1. SiClOCH(CH3)2* dissociation into SiOCH(CH3)2* and Cl* on the Si-terminated C49-TiSi2(021) surface (a < c < b): RPBE//rev-vdW-DF2 (remark: not checked against measurements) energy change of the surface reaction, each species adsorbed on its own -0.51 eV
2. abstraction SiH2Cl2(g) + CH3(g) → SiHCl2(g) + CH4(g): ωB97X-D3(BJ) r_C–H (new bond in product 2) 1.10 Å, Mayer bond order between the newly bonded C and H atoms in the second product 1.00, C Hirshfeld charge (product 2) -0.17 e
3. 4H-SiC (P63mc) at a substitutional Ga doping level of 3.8×10²⁰/cm³ (0.781% of Si lattice sites), charge-neutral periodic doping, hexagonal site bonded to 4 carbon atoms, cell fixed to the undoped r2SCAN lattice, dopant site symmetry 3m, no spin-orbit interaction: r2SCAN (remark: not checked against measurements; another form is close in energy, and other methods may prefer it) change in energy with doping of the lowest level arising from valence band edge splitting -0.134 eV, spectral weight carried by the lowest component of the split valence band maximum 24 %, energy shift upon doping of the second-lowest component of the split valence band maximum 0.083 eV, spectral weight of the second-lowest sublevel of the split valence band edge 73 %
4. gaseous ZrH2Cl, name: chlorodihydridozirconium: ωB97X-D3(BJ) (remark: a structure keeps a stray imaginary mode) distance between the central Zr atom and a coordinating H atom 1.869 Å, interatomic distance d(Zr-Cl) 2.337 Å, angle between the Zr–Cl and Zr–H bonds 120 deg, θ(H–Zr–H) 119 deg